DFT results

When melt-quenched amorphous 37.1La2O3-48.5TiO2-14.4Nb2O5 (mol%) is calculated with r²SCAN with HSE06's shift (remark: a learned potential made the glass), the calculated optical gap E_opt from Tauc extrapolation is 4.60 eV and the index of refraction (n) for 633 nm light is 2.145.
We ran r²SCAN with HSE06's shift on amorphous Zr36La28Y19Hf17 oxide (remark: a learned potential made the glass) and found that its calculated optical gap E_opt from Tauc extrapolation is 5.28 eV and its index of refraction (n) for 633 nm light is 2.090.